* tetragonal zinc manganese selenide Zn$_3$MnSe$_4$ in #121: r2SCAN valence-band separation E$_{v1}$ − E$_{v2}$ within the VBM spin channel 0.02 eV
* orthorhombic Hf$_2$ZrPd$_3$ intermetallic in #65: r2SCAN Zr-site μ$_{spin}$ magnitude (incl. SOC) 0.22 Bohr magnetons